Al–vacancy pair on the Ti sublattice in tetragonal Al₃Ti (titanium trialuminide) (I4/mmm) (D022 structure) was studied in RPBE (remark: the same calculation in r2SCAN missed its lab check on diffusion in compounds), where its effective E_f of the defect in stoichiometric material at 300 °C equals 2.43 eV.

Within r2SCAN+rVV10, a Cl atom (in CH3AlCl; bonded to Al) of reacted AlMe2Cl (split into CH3AlCl (on O) and CH3 (on O)) on bare amorphous InGaZnO4 (coverage 0.86 per nm²) (remark: one small patch, and a learned potential made the glass; other products may be lower) is found to have a d(Cl–Al) of 2.20 Å and a height h above the top non-H atom of the adsorbate-free slab of -0.7 Å.